rhombohedral Mg2ScN (R-3m) | BEEF-vdW | volume per atom 17.7 A^3/atom
triclinic W2Rh2CoAl5 (P-1), chemically ordered, P-1 | PET-OMat-S (machine-learned potential) | polycrystalline shear wave velocity 2.842 km s⁻¹ | Debye temperature from elastic constants 391.6 K
KRbNaHoF6 (P4/nmm) | HSE | net magnetic moment μ 0.40 μ_B/atom
BeCuGaS3 (Cc) | r²SCAN | enthalpy of formation -0.86 eV per atom
tetragonal Mn3P (I-4) | BEEF-vdW (remark: doubtful: it includes the strain energy of another functional's geometry) | enthalpy of formation -0.37 eV per atom
monoclinic SrCa4O5 (C2/m) | MACE-MPA-0 (machine-learned potential) | lowest optical phonon frequency at Γ (imaginary shown as negative) 127.8 cm⁻¹
rhombohedral Ga5NAs3P (R3m) | PET-OMat-S (machine-learned potential) (remark: without LO-TO splitting) | highest optical phonon frequency at Γ 547 cm⁻¹
trigonal AlGaWO6 (P-31c) | HSE (remark: doubtful: it includes the strain energy of another functional's geometry) | enthalpy of formation -2.22 eV per atom
orthorhombic Ba4AsCl5 (Immm), keeping the Ba4AsBr5 lattice | GGA-PBEsol | average distance from each atom to its closest neighbor 3.163 Å | mean distance between the Cl site and its first-shell neighbors 3.404 Å
orthorhombic BeHgGe2P4 (Aem2) | GGA-PBEsol | hole effective mass (harmonic mean over directions) 0.189 m_e | configurational energy (I-4 ordering taken as zero) 24.85 meV atom⁻¹
TaPd6Sb (P4/mmm) | HSE12s | N(E) within ~0.2 eV of EF 0.485 states/eV per atom | shear modulus (VRH average) 51.57 GPa | Hill-averaged Young's modulus 141.3 GPa | elastic tensor component C11 251.5 GPa | elastic tensor component C12 158.6 GPa | elastic tensor component C13 144.2 GPa
tetragonal Ti5Fe4Ni (P4/mmm) | r²SCAN | N(E) within ~0.2 eV of EF 0.669 states/eV per atom | shear modulus (VRH average) 90.50 GPa | Hill-averaged Young's modulus 235.8 GPa | elastic tensor component C11 360.0 GPa | elastic tensor component C12 106.0 GPa | elastic tensor component C13 140.2 GPa
tetragonal Ag3CuY4Te8 (P-4), keeping the Ag3CuIn4Te8 lattice | r²SCAN | effective mass of electrons 1.07 m_e
α-Li3N, +1% isotropic strain within the (0001) plane | GW (G₀W₀@PBE) | calculated minimum direct band gap 1.981 eV
VGeO4 (Pmmn) | r²SCAN | enthalpy of formation -2.22 eV per atom
hexagonal Cs4RbKBi2 (P-62m) | BEEF-vdW | N(E) within ~0.4 eV of EF 0.874 states/eV per atom
NaRb2Ag3BiSb (R3m) | HSE | enthalpy of formation -0.28 eV per atom
monoclinic NaIn2GaI4 (P2/m) | GGA-PBEsol | effective mass of electrons 0.24 m_e
tetragonal Au5AgSb (P4/mmm), -4.5% isotropic strain within the (100) plane | GGA-PBEsol | volume per atom 18.6 A^3/atom
tetragonal UFe2Ge2 (I4/mmm), +2% [001] uniaxial strain | LDA | N(E) within ~0.2 eV of EF 1.567 states/eV per atom | spin polarization ratio near the Fermi energy 48.55 % | largest on-site spin moment 1.185 μB
La4Pd3Rh (Cm), Cc order | r²SCAN | volume per atom 25.1 A^3/atom
triclinic H3Te2 (P1) | RPA@r2SCAN (remark: doubtful: it includes the strain energy of another functional's geometry) | enthalpy of formation 0.22 eV per atom
tetragonal Ti2TaIr (P4/mmm) | SCAN (remark: doubtful: it includes the strain energy of another functional's geometry) | relative energy vs. the Ama2 polymorph 118.8 meV atom⁻¹
triclinic C12H14N4O6Hg (P-1), keeping the C12H14N4O6Zn lattice | r2SCAN+D3(BJ) | calculated VBM–CBM gap 2.46 eV